calcium carbide (CaC2) (No. 3), (011) surface | r2SCAN meta-GGA | surface energy per unit area: 0.73 J m⁻²
BeV12Nb4B9 (No. 124), (103) surface | r2SCAN meta-GGA | surface energy per unit area: 3.11 J m⁻²
W2PoO8 (No. 227), (100) surface | r2SCAN meta-GGA | surface energy per unit area: 0.22 J m⁻²
Au3PdTi (No. 8), (11-2) surface | r2SCAN meta-GGA | surface energy per unit area: 1.48 J m⁻²
MoSi (No. 221), (110) surface | r2SCAN meta-GGA | surface energy per unit area: 1.38 J m⁻²
LaCa3Sb3 (No. 161), (11-20) surface | r2SCAN+rVV10 | surface energy per unit area: 0.94 J m⁻²
Li15Mn4O13P7 (No. 111), (001) surface | r2SCAN meta-GGA | surface energy per unit area: 3.45 J m⁻²
Be4SiC3 (No. 119), (103) surface | r2SCAN meta-GGA (remark: may be polar) | surface energy per unit area: 2.00 J m⁻²
Ir3FeMn5 (No. 63), (221) surface | r2SCAN meta-GGA | surface energy per unit area: 2.22 J m⁻²
CsCuGeS4 (P42/mnm), (001) surface | r2SCAN meta-GGA (remark: may be polar) | surface energy per unit area: 0.33 J m⁻²
Ni6WTa (No. 25), (021) surface, no spin | r2SCAN meta-GGA | surface energy per unit area: 2.72 J m⁻²
rhombohedral boron carbide, (02-21) surface | r2SCAN meta-GGA | surface energy per unit area: 3.26 J m⁻²
Cd4O3Te (P-43m), (311) surface | r2SCAN meta-GGA | surface energy per unit area: 0.40 J m⁻²
GaBiO3 (No. 54), (001) surface | r2SCAN meta-GGA | surface energy per unit area: 0.66 J m⁻²
Heusler AlHfCo2, (331) surface | r2SCAN meta-GGA | surface energy per unit area: 2.62 J m⁻²
CrTc2O2F7 (C2), (110) surface | r2SCAN+U (remark: may be polar) | surface energy per unit area: 1.05 J m⁻²
SiPN3 (No. 9), (111) surface | r2SCAN meta-GGA (remark: may be polar) | surface energy per unit area: 2.22 J m⁻²
Zr4PtSi4 (C2/m), (20-1) surface | r2SCAN meta-GGA | surface energy per unit area: 1.92 J m⁻²
indium fluoride (InF3) (No. 167), (01-15) surface | r2SCAN meta-GGA (remark: may be polar) | surface energy per unit area: 0.98 J m⁻²
MgCs2Ge4 (No. 63), (010) surface | r2SCAN meta-GGA | surface energy per unit area: 0.16 J m⁻²
iron phosphate (FePO4) (No. 141), (101) surface | r2SCAN+U | surface energy per unit area: 0.64 J m⁻²
Ti2MoFe6 (R-3m), (11-23) surface | r2SCAN meta-GGA | surface energy per unit area: 2.66 J m⁻²
Cr4La4O11 (No. 13), (100) surface | r2SCAN+U | surface energy per unit area: 1.44 J m⁻²
BNO4 (No. 14), (100) surface | r2SCAN+rVV10 | surface energy per unit area: 0.10 J m⁻²
ZnGeSb2 (No. 14), (011) surface | r2SCAN+rVV10 | surface energy per unit area: 0.41 J m⁻²
ZrTiCrMn3 (P63mc), (11-20) surface | r2SCAN meta-GGA | surface energy per unit area: 1.94 J m⁻²
SnHgTl2Te4 (No. 121), (321) surface | r2SCAN+rVV10 | surface energy per unit area: 0.38 J m⁻²
monocalcium aluminate (CaAl2O4) (No. 14), (010) surface | r2SCAN meta-GGA | surface energy per unit area: 1.54 J m⁻²
Sr2AlRuO6 (Fm-3m), (211) surface | r2SCAN meta-GGA | surface energy per unit area: 1.60 J m⁻²
Ni2Cr3C (No. 213), (110) surface | r2SCAN meta-GGA | surface energy per unit area: 2.42 J m⁻²
Hg2CdF6 (Cmce), (111) surface | r2SCAN meta-GGA | surface energy per unit area: 0.44 J m⁻²
MgB2C2 (No. 60), (100) surface | r2SCAN+rVV10 | surface energy per unit area: 1.68 J m⁻²